Within PET-OMat-S (machine-learned potential), the Co2PtAl (100) surface (space group I4/mmm) (3.6 Å thick film) is found to have a surface energy of 2.00 J/m².

Within PBEsol, the CoNi3B2 (110) surface (space group Fmm2) (5.4 Å thick film) is found to have a surface energy of 2.84 J/m².

Within HSE03, the RbKBrI (110) surface (space group P4/mmm) (7.1 Å thick film) is found to have a calculated smallest direct gap of 4.829 eV.

NaLiTaNbO6 (space group R3) was studied in SevenNet-0 (machine-learned potential), where its bulk modulus equals 68 GPa.

B1 lithium chloride was studied in HSE06, where its calculated smallest direct gap equals 7.693 eV. Measurements on it find a band gap of 9.4 eV (rock salt, mostly low-temperature values).

An In substitutional on Ga (In_Ga) (next to 4 As) in Ga3As2Sb (space group I-4m2) (1-in-15 replacement) was studied in SevenNet-l3i5 (machine-learned potential), where its substitution energy equals 0.15 eV.

the wurtzite aluminium nitride (11-20) surface (space group P6_3mc) (6.3 Å thick film) was studied in PBE, where its surface energy equals 2.20 J/m².

Within PBEsol, a (100) film of AgIn (about 7 Å thick (on the ordered crystal's own axes), with Bi for the outermost In) is found to have a mean distance to the nearest neighbour of 2.847 Å, a height between the outermost atoms of 5.364 Å and a distance from a replaced site to the nearest atom of the rest of the film of 2.929 Å.

A neutral Al-on-Ga antisite (site 1 of 2) in Ga2AlP3 (space group P3m1) (54-atom cell, from the pure elements) was studied in PBE, where its defect formation energy equals -0.41 eV.

A neutral vacant Se site (Va_Se) in HfSiSe (hafnium silicon selenide) (space group P4/nmm) ((001)-oriented, in-plane biaxial strain of -1%, supercell size 24 atoms) was studied in PBEsol, where its mean outward shift of the defect site's first shell of neighbours equals -0.027 Å and its largest shift of a host atom equals 0.055 Å.

A neutral As-on-In antisite (As_In) (site 3 of 3) in In3GaAs4 (space group P1) (32-atom supercell, elemental reference states) was studied in r2SCAN (remark: doubtful: it includes the strain energy of another functional's geometry), where its defect formation energy equals 2.02 eV.

Within MS2, 3C-SiC (space group F-43m) is found to have a calculated band gap of 1.67 eV. Experimentally, it has a band gap of 2.4 eV (3C, zincblende, 298 K).